Q: What does HSE06 give for a Fe-on-W substitution (Fe(W)) in tetragonal barium tungstate (1 in 4)?
A: The calculated width of the largest electronic gap close to E_F is 3.664 eV, the calculated energy gap between occupied and unoccupied states is 3.664 eV, the total magnetization of the cell is 2 μB and the largest on-site spin moment is 1.500 μB.